DFT-r2SCAN run on Mg3PdAl [Pmmn] finished: formation energy from the elements = -0.3 eV/atom
DFT-HSE06 run on AlRh5 [#123], (101)-oriented surface, 10.6 Å film finished: mean density of states in a window of roughly ±0.2 eV centred on E_F = 0.765 states/eV per atom
DFT-HSE06 run on Sc4RhZnGa2 [R-3m], neutral Ga-on-Zn antisite, 32-atom cell finished: mean density of states in a window of roughly ±0.4 eV centred on E_F = 0.372 states/eV per atom
DFT-r2SCAN run on BiAlPt2Zr2 [#122], (110)-oriented surface, 6.7 Å film finished: surface energy γ = 1.7 J/m^2
DFT-PBEsol run on CoVSi [#62] finished: mean density of states in a window of roughly ±0.4 eV centred on E_F = 0.750 states/eV per atom
r2SCAN+D3(BJ)+SOC run on SnGe3 [I-42d] finished: mean density of states in a window of roughly ±0.2 eV centred on E_F = 0.008 states/eV per atom
HISS run on MoWS3Se, 2D slab finished: theoretical max. energy gap near E_F = 2.293 eV, theoretical gap between the highest occupied and lowest unoccupied levels = 2.293 eV
DFT-HSE06 run on Ga2Pt4Ca3 [#12], (001)-oriented surface, 16.9 Å film finished: work function φ = 2.9 eV
MACE-MPA-0 (machine-learned potential) run on CuNiRu [#44] finished: formation energy from the elements = 0.2 eV/atom
PET-OMat-S (machine-learned potential) run on TaTi2Cr3P3 [Amm2] finished: formation energy from the elements = -0.9 eV/atom
MS0 run on double perovskite CaBa2TeO6, (110)-oriented surface, 8.9 Å film finished: ionization potential (IP) = 5.5 eV
HISS+SOC run on SrCuBiSe3 [P21/m], (010) surface, 6.1 Å film finished: theoretical E_g (direct) = 1.154 eV
DFT-HSE06 run on Ti2Ge [#139] finished: theoretical E_g = 0.0 eV
DFT-r2SCAN run on LaAlGe [P63/mmc], Zr substituting for La (site 1 of 2), 1 in 12 finished: mean density of states in a window of roughly ±0.4 eV centred on E_F = 0.393 states/eV per atom
DFT-PBEsol run on Cu3In [I4/mmm], (100) surface, 3.8 Å film (remark: doubtful) finished: mean density of states in a window of roughly ±0.2 eV centred on E_F = 0.410 states/eV per atom
DFT-HSE06 run on Au5Cu, (100) film, about 10 Å thick, with Zn for the outermost Au finished: theoretical E_g = 0.0 eV
DFT-r2SCAN run on trirutile-type magnesium ditantalate, Re-on-Ta substitution, 1 in 8 (remark: doubtful) finished: substitutional energy = 5.8 eV
DFT-r2SCAN run on W5Ta2Al [#6] finished: bulk modulus = 259 GPa
PET-OMat-S (machine-learned potential) run on InAgTi [#12] finished: formation energy from the elements = -0.1 eV/atom
DFT-r2SCAN run on scheelite-type yttrium vanadate [#88], Zn-on-vanadium substitution, 1 in 4 finished: lattice parameter a = 5.085 angstrom, unit cell dimension c = 11.22 angstrom, avg. dopant–NN distance (4 neighbors) = 1.920 angstrom, relative change in volume per atom = 2.422 %
HSEsol run on SnSiO4 [#20] finished: theoretical E_g = 4.8 eV
DFT-r2SCAN run on Ag2LaSrGe2 [#164] finished: mean density of states in a window of roughly ±0.4 eV centred on E_F = 0.578 states/eV per atom
DFT-r2SCAN run on Ni9TiZr2 [#123] (remark: doubtful: the average over energy may be far from the value at the Fermi level itself, and can even change the other way) finished: mean density of states in a window of roughly ±0.4 eV centred on E_F = 0.764 states/eV per atom
MACE-MPA-0 (machine-learned potential) run on Ba4SbTe2Br [I4/mmm] finished: atomic volume = 44 Å3/atom
DFT-r2SCAN run on CaCu2Zn2 [I4/mmm], Ga substituting for Zn, 1 in 10 finished: lattice parameter a = 4.071 angstrom, unit cell dimension c = 10.42 angstrom, avg. dopant–NN distance (4 neighbors) = 2.466 angstrom, relative change in volume per atom = 0.179 %
DFT-PBEsol run on Sr5Ga2Bi [I4/mcm] finished: mean density of states in a window of roughly ±0.4 eV centred on E_F = 0.831 states/eV per atom, VRH shear modulus G = 14.45 GPa, polycrystalline Young's modulus (Hill) = 36.80 GPa, elastic stiffness coefficient c11 = 43.95 GPa, elastic stiffness coefficient c12 = 17.54 GPa, elastic stiffness coefficient c13 = 23.06 GPa
DFT (LDA) run on Cs3Cl2Br [P-3m1], O substituting for Cl, 1 in 8 finished: total magnetic moment per cell = 1.002 μ_B, maximum local spin moment = 0.733 μ_B
PET-OMAD-S (machine-learned potential) run on NbZr2CN2 [#139] finished: formation energy from the elements = -1.5 eV/atom
mBEEF run on GaIn2Mg3Ba3 [#189] finished: atomic volume = 33 Å3/atom
DFT-HSE06 run on In4CuPd2 [#166], neutral Cu on the Pd site, 28-atom cell, from the pure elements (remark: doubtful: it includes the strain energy of another functional's geometry) finished: E_f = 1.2 eV
r2SCAN+SOC run on AlTi3B4 [#47], Cd-on-Al substitution, 1 in 4 finished: mean density of states in a window of roughly ±0.4 eV centred on E_F = 0.349 states/eV per atom
DFT-HSE06 run on Pd2PtFe3 [#47], (110)-oriented surface, 8.7 Å film finished: magnetization M = 1.8 μB per atom